Within r2SCAN+rVV10, HCOOH adsorbed on bare TiN(111), ending in Ti (coverage 1.08 per nm², intact) (remark: the slab's magnetism is unchecked; the slab's magnetism is probably much exaggerated; at best metastable, as a reacted form is lower in r2SCAN+rVV10) is found to have a surface distortion energy of 0.10 eV, an adsorbate distortion energy of 3.69 eV, an interaction energy of adsorbate and substrate frozen in their adsorbed geometries of -6.87 eV, a non-local dispersion part of the adsorption energy of -0.30 eV, an adsorption-induced change in zero-point energy of -0.01 eV and a highest harmonic wavenumber of the adsorbate of 3617 cm⁻¹. the gas-phase dissociative ionization e⁻ + NbF4(OiPr) → NbF3(OiPr)⁺ + F + 2 e⁻ was studied in r2SCAN-D4//ωB97X-D3(BJ) (remark: not checked against measurements), where its 0 K thermochemical limit for the reaction equals 12.24 eV. Within r2SCAN-D4/SMD//B3LYP-D4, the aqueous reaction H3PO4 + H4O7Si4 (SMILES O[Si]12O[SiH]3O[SiH](O[SiH](O3)O1)O2) → H7O11PSi4 (SMILES O=P(O)(O)O[Si]1(O)O[SiH]2O[SiH](O)O[SiH](O2)O1) (pure water as a continuum only, non-dissociated solutes at 1 mol/L) (remark: checked against only a few measurements) is found to have a Gibbs free energy change for the reaction at 25 °C of -57.9 kJ mol⁻¹. Within PBEsol (partly with r2SCAN force constants) + T-matrix and Boltzmann transport, interstitial Co in zinc-blende GaAs [F-43m] (charge +1, 2 unpaired electrons, no free-carrier scattering, 1e20 defects/cm³) (remark: the same calculation in r2SCAN missed its lab check on dopants that give free carriers; the defect's scattering is probably a little low; leaves out scattering by the defect's spin or reorientation) is found to have a lattice thermal conductivity reduction at room temperature of 33 % and an increase in inverse thermal conductivity at room temperature of 14 m K/kW. Substitutional Ga on the Al site complexed with substitutional C on the O site in sapphire (Al2O3) (lowest-energy configuration for each charge state) was studied in hybrid DFT (HSE06) (remark: not checked against measurements), where its ε(0/-1) − Ev equals 3.46 eV, its pressure coefficient of the energy separation from the VBM up to the (0/-1) level equals 9 meV/GPa and its shift per unit pressure of the (0/-1) trap depth measured from the conduction band edge, EC − ET equals 42 meV/GPa. the protonolysis reaction Pt(OH)F5(g) + H2O(g) → Pt(OH)2F4(g) + HF(g) was studied in ωB97X-D3(BJ), where its Pt–F interatomic distance for the bond that reacts in the first reactant equals 1.87 Å, its BO_Mayer(Pt–F) of the reacting bond in reactant 1 equals 0.81, its Pt partial charge in the first reactant (Hirshfeld scheme) equals 0.97 e, its length of the hydrogen–oxygen bond that reacts in the second reactant equals 0.96 Å and its H–O Mayer bond order in the second reactant (reacting bond) equals 1.00. Within ωB97M-V//ωB97X-D3(BJ), the gas-phase dissociative ionization e⁻ + ZrPh(OMe)3 → Zr(OMe)3⁺ + Ph + 2 e⁻ (remark: not checked against measurements) is found to have a 0 K thermochemical limit for the reaction of 9.41 eV. Within BEEF-vdW on rev-vdW-DF2 geometries, an ordered monolayer of the thiol C6H5F9S (R-SH → RS* + H*, R = 1H,1H,2H,2H-perfluorohexyl, H* on a surface anion) on bare wurtzite ZnO(10-10) (2.98 molecules per nm², 1 per cell) (remark: not checked against measurements) is found to have a monolayer formation energy per molecule from the uncoated substrate and the vapor (negative values favorable) of -2.21 eV. Within LAK on r2SCAN geometries, R3m-structured InGaZnO4 with 4.9×10²⁰ Si atoms per cubic centimeter in place of 4% of its Ga atoms (layered Ga/Zn ordering, periodically repeated neutral impurities, r2SCAN lattice of the pure host crystal, spin-orbit coupling not included) (remark: not checked against measurements) is found to have a number of free electrons per dopant atom of 1. Cu at an interstitial site complexed with substitutional C on the O site in alpha-quartz SiO2 [P3221] (charge +2, spin 1/2, about C1 symmetry, nucleus: Si with 3 O at 1.59 to 1.60 Å and 1 C at 1.85 Å, 1.85 Å from the atom with the most spin) was studied in DD-PBE0 on HSE06 geometries (remark: may be spin-contaminated), where its ∫(ρ↑ − ρ↓) dV over the atom's Voronoi cell equals 0.016 electrons. Within DFT (r2SCAN), an O atom (bonded to 1 In, 1 Ga and 2 Zn; 2.97 Å from the defect) at an O vacancy (charge 0; the missing O was bonded to 1 In, 1 Ga and 1 Zn; nearest metals Ga at 1.7 Å, Zn at 1.9 Å, In at 2.4 Å, Zn at 3.0 Å and Zn at 3.5 Å) in amorphous In-Ga-Zn-O (In:Ga:Zn = 4:2:3) (remark: such values missed their lab check; a learned potential made the glass) is found to have a ¹⁷O quadrupole coupling C_Q (eQV_zz/h) of 2.84 MHz and an EFG asymmetry parameter η of 0.21. Within ωB97M-V/SMD//B3LYP-D4, the aqueous-phase oxidation of the germanium–silicon bond in GeH2(SiH3)-SiH3 (a model cluster for SiGe) using H2O2 as the oxidant along with HCl (3 extra explicit H2O, preassociated etchant at 1 mol/L, concerted oxidation) (remark: this method missed its lab check) is found to have an electronic energy of the transition state relative to the separated reactants (Ge-O forms, Si-O forms, Ge-Si breaks, O-O breaks and 2 H transfers) of 81.9 kJ/mol.